When TiPd5Si4 (P4/mmm) is calculated with PBEsol, the wavenumber of the lowest-lying optical phonon at the Brillouin zone centre (negative if imaginary) is 25.41 1/cm. We ran HSE06 on FeAlGe (P4/nmm) (+2.25% shear strain between [110] and [001]) and found that its wavenumber of the lowest-lying optical phonon at the Brillouin zone centre (negative if imaginary) is 152.5 1/cm. We ran r2SCAN on Ba2IrAuN (P4/mmm) and found that its wavenumber of the lowest-lying optical phonon at the Brillouin zone centre (negative if imaginary) is 34.14 1/cm. We ran r2SCAN on Ti5In (P-62m) (+0.5% biaxial strain in the (0001) plane) and found that its wavenumber of the lowest-lying optical phonon at the Brillouin zone centre (negative if imaginary) is 124.5 1/cm.